Crystal & Case & Functional & Remark & Result \\
\hline
OH-covered SiO2 (101) surface (α-cristobalite model) with 4.9 (Si-O)3Si-OH groups per nm² & etch step (*O)3Si(OH) + HF(g) → (*O)2SiF(OH) + *OH (HF breaking the Si-O back bond, with a neighbouring group of the surface as the proton's relay), simulation cell with a 1.63 nm² cross-section parallel to the surface & transition-state theory on ωB97M-V//r2SCAN+rVV10 & r2SCAN+rVV10 missed its lab check on barriers; a lower path may exist & log10 of the reaction rate per free site (s⁻¹) from the gas at 1 Torr and 25 °C -24.2; log10 of the reaction rate per free site (s⁻¹) from the gas at 1 Torr and 250 °C -13.0; log10 of the reaction rate per free site (s⁻¹) from the gas at 1 Torr and 600 °C -7.1; log10 of the unimolecular rate constant in s⁻¹ at 25 °C, adsorbed state to transition state -23.7; log10 of the unimolecular rate constant in s⁻¹ at 250 °C, adsorbed state to transition state -8.4; log10 of the unimolecular rate constant in s⁻¹ at 600 °C, adsorbed state to transition state -0.3 \\
Cl-covered Si(001)-2×1, strained by +1.5% in its plane & reaction H(g) + Cl* → HCl(g) (abstraction by a radical) at a surface Si atom, 2.44 nm² cell & transition-state theory on rev-vdW-DF2//r2SCAN+rVV10 & r2SCAN+rVV10 missed its lab check on barriers & log10 of the reaction rate per free site in s⁻¹ from the gas at 1 Torr and 400 °C 5.4; log10 of the reaction rate per free site in s⁻¹ from the gas at 1 Torr and 600 °C 5.6 \\
Si0.5Ge0.5(100)-(2×1), with one H on each dimer atom & etch step (*Ge)2(*GeH)SiH + H2O(g) → (*Ge)2SiH(OH) + *GeH2 (H2O breaking the Si-Ge dimer bond), at a site where one Si atom starts bonded to H at 1.49, Ge at 2.38, Ge at 2.39, Ge at 2.44 Å, 1.22 nm² cell & transition-state theory on r2SCAN+rVV10 & this method missed its lab check on barriers; one random arrangement of the alloy & log10 of the reaction rate per free site (s⁻¹) from the gas at 1 Torr and 25 °C -14.1; log10 of the reaction rate per free site (s⁻¹) from the gas at 1 Torr and 250 °C -6.9; log10 of the reaction rate per free site (s⁻¹) from the gas at 1 Torr and 600 °C -2.9; log10 of the unimolecular rate constant in s⁻¹ at 25 °C, adsorbed state to transition state -7.5 \\